NH4PbI3 (Pnma) / r2SCAN+rVV10 shifted to the HSE06 gap / onset of direct absorption at 1 per μm 3.22 eV / calculated onset above band gap 0.08 eV / onset of direct absorption at 10 per μm 3.82 eV / direct absorption at 589 nm 0.00 per μm / efficiency of an ideal solar cell 0.5 μm thick by direct absorption 2.6 %
ordered SrTe0.8Se0.2 (I4/mmm) / r2SCAN+rVV10 / volume 35.8 Å³/atom